Simulation summary

According to r2SCAN with HSE06's shift, amorphous Sb60S40 (remark: a learned potential made the glass; this method failed a lab check: Tauc gap, between like materials) has a calculated Tauc bandgap E_g of 0.645 eV.

According to r2SCAN with HSE06's shift, amorphous Si60Y29Al11 oxide (remark: a learned potential made the glass) has a calculated Tauc bandgap E_g of 6.415 eV and an index of refraction at 633 nm of 1.676.

According to r2SCAN with HSE06's shift, amorphous Ge40Te45Se15 (remark: a learned potential made the glass; this method failed a lab check: Tauc gap, between like materials) has a calculated Tauc bandgap E_g of 0.502 eV.

According to r2SCAN with HSE06's shift, amorphous Zr53La24Hf23 oxide (remark: a learned potential made the glass) has a calculated Tauc bandgap E_g of 5.224 eV and an index of refraction at 633 nm of 2.128.

At the r2SCAN with HSE06's shift level, glassy B0.49Si0.3Al0.21O1.65 (remark: a learned potential made the glass) shows a calculated Tauc bandgap E_g of 7.462 eV and an index of refraction at 633 nm of 1.475.

At the r2SCAN with HSE06's shift level, glassy Hf0.76Ge0.24Ox (remark: a learned potential made the glass) shows a calculated Tauc bandgap E_g of 5.198 eV and an index of refraction at 633 nm of 1.998.

At the r2SCAN with HSE06's shift level, glassy Si0.52Al0.25B0.23O1.76 (remark: a learned potential made the glass) shows a calculated Tauc bandgap E_g of 6.927 eV and an index of refraction at 633 nm of 1.500.

According to r2SCAN with HSE06's shift, amorphous Sb18Ge14Te51Se17 (remark: a learned potential made the glass; this method failed a lab check: Tauc gap, between like materials) has a calculated Tauc bandgap E_g of 0.785 eV.

According to r2SCAN with HSE06's shift, amorphous Ge42S35Se23 (remark: a learned potential made the glass; this method failed a lab check: Tauc gap, between like materials) has a calculated Tauc bandgap E_g of 1.437 eV.

At the r2SCAN with HSE06's shift level, glassy silicon calcium oxynitride (Ca/(Si+Ca) = 0.34, N/(N+O) = 0.55) (remark: a learned potential made the glass) shows a calculated Tauc bandgap E_g of 4.904 eV and an index of refraction at 633 nm of 1.850.

At the r2SCAN with HSE06's shift level, glassy aluminum yttrium hafnium oxynitride (Y/(Al+Y+Hf) = 0.14, Hf/(Al+Y+Hf) = 0.1, N/(N+O) = 0.44) (remark: a learned potential made the glass) shows a calculated Tauc bandgap E_g of 4.262 eV and an index of refraction at 633 nm of 1.998.

At the r2SCAN with HSE06's shift level, glassy Zr0.69Si0.25Hf0.06O2 (remark: a learned potential made the glass) shows a calculated Tauc bandgap E_g of 5.262 eV and an index of refraction at 633 nm of 2.044.

According to r2SCAN with HSE06's shift, amorphous Pb48Te52 oxide (remark: a learned potential made the glass) has a calculated Tauc bandgap E_g of 3.471 eV and an index of refraction at 633 nm of 2.161.

According to r2SCAN with HSE06's shift, amorphous Si74Ge16Sr10 oxide (remark: a learned potential made the glass) has a calculated Tauc bandgap E_g of 5.635 eV and an index of refraction at 633 nm of 1.534.

At the r2SCAN with HSE06's shift level, glassy Nb0.59Ti0.41O2.29 (remark: a learned potential made the glass) shows a calculated Tauc bandgap E_g of 4.126 eV and an index of refraction at 633 nm of 2.277.

At the r2SCAN with HSE06's shift level, glassy Al0.61P0.28Si0.11O1.84 (remark: a learned potential made the glass) shows a calculated Tauc bandgap E_g of 6.560 eV and an index of refraction at 633 nm of 1.562.

At the r2SCAN with HSE06's shift level, glassy Al0.64Mg0.36O1.32 (remark: a learned potential made the glass) shows a calculated Tauc bandgap E_g of 4.996 eV and an index of refraction at 633 nm of 1.654.

At the r2SCAN with HSE06's shift level, amorphous Si58Mg42 oxynitride with 26% N (remark: a learned potential made the glass) shows a calculated Tauc bandgap E_g of 5.196 eV and an index of refraction at 633 nm of 1.704.

At the r2SCAN with HSE06's shift level, glassy Se0.67As0.19Te0.14 (remark: a learned potential made the glass; this method failed a lab check: Tauc gap, between like materials) shows a calculated Tauc bandgap E_g of 1.197 eV.

According to r2SCAN with HSE06's shift, glassy S0.42Se0.29As0.18Ge0.11 (remark: a learned potential made the glass; this method failed a lab check: Tauc gap, between like materials) has a calculated Tauc bandgap E_g of 2.027 eV.

At the r2SCAN with HSE06's shift level, glassy Si0.95Na0.05O1.93 (remark: a learned potential made the glass) shows a calculated Tauc bandgap E_g of 7.664 eV and an index of refraction at 633 nm of 1.488.

At the r2SCAN with HSE06's shift level, glassy Se0.55As0.32Sn0.13 (remark: a learned potential made the glass; this method failed a lab check: Tauc gap, between like materials) shows a calculated Tauc bandgap E_g of 1.171 eV.

According to r2SCAN with HSE06's shift, amorphous Hf44Ta29Al22Sc5 oxide (remark: a learned potential made the glass) has a calculated Tauc bandgap E_g of 4.978 eV and an index of refraction at 633 nm of 2.042.

According to r2SCAN with HSE06's shift, glassy Ta0.7Si0.12Zr0.12Ti0.06O2.35 (remark: a learned potential made the glass) has a calculated Tauc bandgap E_g of 4.710 eV and an index of refraction at 633 nm of 2.044.